| formula | space group | case | method | remark | result |
|---|---|---|---|---|---|
| β-Ga2O3 | - | H_i–Li_Ga center, lowest-energy configuration for each charge state | HSE06 hybrid DFT | not checked against measurements | lowest diagonal component of the elastic dipole tensor in its principal axes, for charge state -1 and a Fermi level at the valence band edge (positive if it swells the crystal) 0.0 eV; P2 (principal elastic dipole components ordered P1 ≤ P2 ≤ P3, positive = expansive), q = -1, EF = E_VBM 1.3 eV; highest principal component of the elastic dipole tensor, P_max (charge state -1, Fermi level at the valence band maximum, positive for expansion of the host) 3.5 eV |
| alpha-Al2O3 | R-3c | vacancy of O next to interstitial H, in its lowest form at each charge | r2SCAN meta-GGA | not checked against measurements | lowest diagonal component of the elastic dipole tensor in its principal axes, for charge state -1 and a Fermi level at the valence band edge (positive if it swells the crystal) -3.8 eV; P2 (principal elastic dipole components ordered P1 ≤ P2 ≤ P3, positive = expansive), q = -1, EF = E_VBM 6.7 eV; highest principal component of the elastic dipole tensor, P_max (charge state -1, Fermi level at the valence band maximum, positive for expansion of the host) 20.1 eV |
| w-AlN | - | Si_Al–B_Al center, lowest-energy configuration for each charge state | HSE06 hybrid DFT | not checked against measurements | lowest eigenvalue of the elastic dipole tensor in charge state 0 (positive for lattice expansion) -16.0 eV; P2 (q = 0), elastic dipole tensor eigenvalue with P1 ≤ P2 ≤ P3 (positive for expansion) -13.1 eV; maximum eigenvalue of the elastic dipole tensor Pij for q = 0 (positive = expansive) -1.1 eV |
| InGaZnO4 | P2/m | Hf on Ga's site, with its cations ordered, in its lowest form at each charge | HSE06 hybrid DFT | not checked against measurements | lowest diagonal component of the elastic dipole tensor in its principal axes, for charge state +1 and a Fermi level at the valence band edge (positive if it swells the crystal) 8.0 eV; P2 (principal elastic dipole components ordered P1 ≤ P2 ≤ P3, positive = expansive), q = +1, EF = E_VBM 8.1 eV; highest principal component of the elastic dipole tensor, P_max (charge state +1, Fermi level at the valence band maximum, positive for expansion of the host) 15.9 eV |
| wurtzite GaN | P6_3mc, #186 | Re_Ga, lowest-energy configuration for each charge state | DD-r2SCAN | not checked against measurements | lowest diagonal component of the elastic dipole tensor in its principal axes, for charge state +1 and a Fermi level at the valence band edge (positive if it swells the crystal) 1.0 eV; P2 (principal elastic dipole components ordered P1 ≤ P2 ≤ P3, positive = expansive), q = +1, EF = E_VBM 7.1 eV; highest principal component of the elastic dipole tensor, P_max (charge state +1, Fermi level at the valence band maximum, positive for expansion of the host) 8.6 eV |
| beta-Si3N4 | - | V_N–P_Si center, lowest-energy configuration for each charge state | HSE06 hybrid DFT | the supercell may bias an open shell's anisotropy; not checked against measurements | lowest diagonal component of the elastic dipole tensor in its principal axes, for charge state -3 and a Fermi level at the valence band edge (positive if it swells the crystal) 5.6 eV; P2 (principal elastic dipole components ordered P1 ≤ P2 ≤ P3, positive = expansive), q = -3, EF = E_VBM 11.5 eV; highest principal component of the elastic dipole tensor, P_max (charge state -3, Fermi level at the valence band maximum, positive for expansion of the host) 27.0 eV |
| bixbyite In2O3 | Ia-3 | Cl on O's site, in its lowest form at each charge | DD-r2SCAN | not checked against measurements | lowest diagonal component of the elastic dipole tensor in its principal axes, for charge state +1 and a Fermi level at the valence band edge (positive if it swells the crystal) 9.3 eV; P2 (principal elastic dipole components ordered P1 ≤ P2 ≤ P3, positive = expansive), q = +1, EF = E_VBM 12.1 eV; highest principal component of the elastic dipole tensor, P_max (charge state +1, Fermi level at the valence band maximum, positive for expansion of the host) 19.7 eV |
| 4H-SiC | - | Ir_Si, lowest-energy configuration for each charge state | HSE06 hybrid DFT | not checked against measurements | lowest diagonal component of the elastic dipole tensor in its principal axes, for charge state +1 and a Fermi level at the valence band edge (positive if it swells the crystal) 5.0 eV; P2 (principal elastic dipole components ordered P1 ≤ P2 ≤ P3, positive = expansive), q = +1, EF = E_VBM 9.4 eV; highest principal component of the elastic dipole tensor, P_max (charge state +1, Fermi level at the valence band maximum, positive for expansion of the host) 9.4 eV |
| A-type La2O3 | - | Mn_La, lowest-energy configuration for each charge state | r2SCAN meta-GGA | the supercell may bias an open shell's anisotropy; not checked against measurements | lowest diagonal component of the elastic dipole tensor in its principal axes, for charge state +2 and a Fermi level at the valence band edge (positive if it swells the crystal) -6.1 eV; P2 (principal elastic dipole components ordered P1 ≤ P2 ≤ P3, positive = expansive), q = +2, EF = E_VBM -6.0 eV; highest principal component of the elastic dipole tensor, P_max (charge state +2, Fermi level at the valence band maximum, positive for expansion of the host) 8.1 eV |
| α-quartz SiO2 | P3221 | C on Si's site next to interstitial Cu, in its lowest form at each charge | DD-r2SCAN | the supercell may bias an open shell's anisotropy; not checked against measurements | lowest eigenvalue of the elastic dipole tensor in charge state 0 (positive for lattice expansion) -3.9 eV; P2 (q = 0), elastic dipole tensor eigenvalue with P1 ≤ P2 ≤ P3 (positive for expansion) 8.1 eV; maximum eigenvalue of the elastic dipole tensor Pij for q = 0 (positive = expansive) 12.8 eV |
| zinc-blende GaAs | F-43m, #216 | H_i–O_As center, lowest-energy configuration for each charge state | HSE06 hybrid DFT | - | lowest diagonal component of the elastic dipole tensor in its principal axes, for charge state +2 and a Fermi level at the valence band edge (positive if it swells the crystal) -0.7 eV; P2 (principal elastic dipole components ordered P1 ≤ P2 ≤ P3, positive = expansive), q = +2, EF = E_VBM 6.9 eV; highest principal component of the elastic dipole tensor, P_max (charge state +2, Fermi level at the valence band maximum, positive for expansion of the host) 7.6 eV |
| monoclinic HfO2 | P21/c | As on Hf's site, in its lowest form at each charge | DD-r2SCAN | not checked against measurements | lowest diagonal component of the elastic dipole tensor in its principal axes, for charge state -1 and a Fermi level at the valence band edge (positive if it swells the crystal) 3.9 eV; P2 (principal elastic dipole components ordered P1 ≤ P2 ≤ P3, positive = expansive), q = -1, EF = E_VBM 8.6 eV; highest principal component of the elastic dipole tensor, P_max (charge state -1, Fermi level at the valence band maximum, positive for expansion of the host) 13.1 eV |
| zinc-blende SiGe | F-43m | interstitial B, an ordered alloy, in the lowest form on its migration path | DFT (PBEsol) | a rival form or path lies close; not checked against measurements | lowest diagonal component of the elastic dipole tensor in its principal axes, for charge state +1 and a Fermi level at the valence band edge (positive if it swells the crystal) 1.4 eV; P2 (principal elastic dipole components ordered P1 ≤ P2 ≤ P3, positive = expansive), q = +1, EF = E_VBM 7.2 eV; highest principal component of the elastic dipole tensor, P_max (charge state +1, Fermi level at the valence band maximum, positive for expansion of the host) 13.8 eV |
| MgO | Fm-3m, #225 | V_O–V_Mg center, lowest-energy configuration for each charge state | DD-r2SCAN | not checked against measurements | lowest eigenvalue of the elastic dipole tensor in charge state 0 (positive for lattice expansion) 0.5 eV; P2 (q = 0), elastic dipole tensor eigenvalue with P1 ≤ P2 ≤ P3 (positive for expansion) 6.3 eV; maximum eigenvalue of the elastic dipole tensor Pij for q = 0 (positive = expansive) 6.3 eV |
| orthorhombic NiSi | Pnma, #62 | Al_Ni | RPBE | not checked against measurements | algebraically smallest eigenvalue of Pij, the elastic dipole tensor (positive if the crystal expands) 5.4 eV; middle principal value of the elastic dipole tensor Pij (positive = expands the crystal) 8.0 eV; largest principal value of the elastic dipole tensor (positive for lattice expansion) 9.8 eV |
| zinc-blende GaP | - | V_Ga–O_P center, lowest-energy configuration for each charge state | HSE06 hybrid DFT | not checked against measurements | lowest eigenvalue of the elastic dipole tensor in charge state 0 (positive for lattice expansion) -16.6 eV; P2 (q = 0), elastic dipole tensor eigenvalue with P1 ≤ P2 ≤ P3 (positive for expansion) -16.6 eV; maximum eigenvalue of the elastic dipole tensor Pij for q = 0 (positive = expansive) -0.7 eV |